Simulation summary

* hydroxylated alpha-phase Al2O3 (0001) with 15.3 × 10¹⁴ bridging OH groups per cm², Al atom (in C4H10AlO3; bonded to 2 C and O, and to 2 O of the surface) of the adsorbed product of the step O-AlEt2* + O3 → O-AlEt(CH2CH2-OOOH)* (earlier: AlEt3 monomer binds at O-H and loses Et as C2H6), adsorbate coverage of 0.73 per nm²: r2SCAN+rVV10 (remark: the product may have lower forms) Al-C bond length (min) 2.01 angstrom, distance from Al to its farthest bonded C neighbor 2.03 angstrom, Al-O bond distance 2.12 angstrom, d_min(Al_ads–O_surf) 1.81 angstrom, Al-O bond length to surface (max) 2.05 angstrom, vertical position with respect to the top non-H surface atom prior to adsorption 1.5 angstrom